| formula | case | method | remark | shortest bond length Ti-N [Å] | longest bond length Ti-N [Å] | bond length Ti-O (to the adsorbate) [Å] |
|---|---|---|---|---|---|---|
| bare TiN(100) | surface Ti atom (bonded to 5 N, and to O of the adsorbate; 0.2 Å above the adsorbate-free surface's top heavy atom) beside the adsorbed product of the step Ti(OiPr)4 → Ti(OiPr)3* + OiPr*, coverage 0.86 per nm² | r2SCAN+rVV10 | not fully relaxed in its magnetic state; the product may have lower forms | 2.07 | 2.27 | 1.90 |